First-principles data

## (SCl3)(ICl4) [P21/c]
rev-vdW-DF2 results
formation energy per atom: -0.36 eV atom⁻¹

## ordered BaTa$_2$Se$_{1.5}$S$_{2.5}$ [Pmc2$_1$]
r2SCAN+rVV10 results
volume: 22.7 A^3/atom